Simulation summary

DFT (r2SCAN) gives Al₂MnSi [P4/nmm] a net magnetization of 0.00 Bohr magnetons per atom.